Computed values

Q: What does HISS give for the (100) surface of Zn3Mg2S5 (I-4m2) (5.8 Å film)?
A: The electron affinity is 3.01 eV.

Q: What does DFT (PBEsol) give for a neutral Zr vacancy (VZr) (site 2 of 2) in TiZr2GeO8 (Cmm2) (24-atom cell, from the pure elements)?
A: The ΔE_f is 15.67 eV.